DFT results

orthorhombic ZnRbCsH₄ (Cmcm) by PET-OMat-S (machine-learned potential) -> formation energy -0.10 eV per atom
tetragonal MgTl₂H₄ (I4/mmm) by r2SCAN meta-GGA -> formation energy 0.14 eV per atom
hexagonal Al₃NiGd₃Ge₂ (P6̄2m) by MACE-MPA-0 (machine-learned potential) -> formation energy -0.74 eV per atom
tetragonal TiHf₃O₈ (I4̄2m) by RPA@r²SCAN -> formation energy -3.59 eV per atom
trigonal TaSi₂C₃ (P3m1) by r2SCAN meta-GGA (remark: doubtful: it includes the strain energy of another functional's geometry) -> formation energy 0.52 eV per atom
trigonal Re₃ZrS₅Te₃ (P3m1) by DFT-LDA (remark: doubtful: it includes the strain energy of another functional's geometry) -> formation energy -0.48 eV per atom
tetragonal ReTi₈ (I4/mmm) by DFT (PBEsol) -> formation energy -0.04 eV per atom
La5Si2O12 (C2/m) by r2SCAN meta-GGA -> formation energy -3.31 eV per atom
trigonal GaMnInCl₆ (P312), moments aligned ferromagnetically by vdW-DF-C09 (remark: doubtful: it includes the strain energy of another functional's geometry) -> formation energy -1.34 eV per atom
Li2RhO3 (Immm) by DFT (PBEsol) -> formation energy -1.50 eV per atom
rhombohedral Zr₃TiS₆Se₂ (R3̄m) by MACE-MPA-0+D3(BJ) (machine-learned potential) -> formation energy -1.47 eV per atom
orthorhombic GaMnB (Cmmm) by RPA@PBEsol (remark: doubtful: it includes the strain energy of another functional's geometry) -> formation energy -0.29 eV per atom
orthorhombic SnMgS₂ (Pmm2) by r2SCAN meta-GGA -> formation energy -0.96 eV per atom
triclinic C₆H₈B₂Te₄ (P1̄) by r²SCAN+D3(BJ) -> formation energy 0.10 eV per atom
trigonal Cd₂SSe (P3m1) by r2SCAN meta-GGA -> formation energy -0.77 eV per atom
TaNi2Zn3 (P4/mmm) by HSE06 hybrid DFT (remark: doubtful: it includes the strain energy of another functional's geometry) -> formation energy -0.14 eV per atom
orthorhombic Sc₂SiSe (Cmcm) by PET-MAD-S 1.6 (machine-learned potential) -> formation energy -1.37 eV per atom
orthorhombic PbGa₃Zn₆Sr₃Ge₂ (Fmm2) by PET-OMat-S (machine-learned potential) -> formation energy -0.36 eV per atom
monoclinic Ga₅Al₃Ca₂ (P2) by DFT-LDA (remark: doubtful: it includes the strain energy of another functional's geometry) -> formation energy -0.33 eV per atom
tetragonal Au₅AgPd₂Hf₄ (I4mm), I4mm chemical order, 40% hetero-pairs by DFT (PBEsol) -> formation energy -0.68 eV per atom
Sr2ErPt4Si3 (P-4m2) by DFT (PBEsol) -> formation energy -0.94 eV per atom
tetragonal ZnB₂O₄ (I4/m) by DFT (PBEsol) -> formation energy -2.07 eV per atom
Zn4SbP3I4 (Cm) by GAM (remark: doubtful: it includes the strain energy of another functional's geometry) -> formation energy -0.28 eV per atom
trigonal Mg₂In₂O₅ (P3̄m1) by r²SCAN+rVV10 -> formation energy -2.24 eV per atom